Simulation summary

IrCoTa10 (C2/m) by DFT (LDA) (remark: doubtful: it includes the strain energy of another functional's geometry) → ΔHf -0.1 eV/atom
Sr3As2P (P-62m) by r2SCAN+rVV10 → ΔHf -1.3 eV/atom
In3GaAs2Bi2 (Pmm2) by PET-OMAD-S (machine-learned potential) → ΔHf 0.0 eV/atom
V2W (C2/m) by DFT-HSE06 → ΔHf -0.1 eV/atom
Hf4Si3Ge (Pmm2) by DFT-HSE06 → ΔHf -0.5 eV/atom
ZnAuMg2Ba (I4mm) by MS-B86bl (remark: doubtful: it includes the strain energy of another functional's geometry) → ΔHf -0.4 eV/atom
AlInB2P4 (Pmm2) by PET-MAD-S 1.6 (machine-learned potential) → ΔHf -0.2 eV/atom
Pb2CdS3 (Immm) by DFT-HSE06 → ΔHf -0.6 eV/atom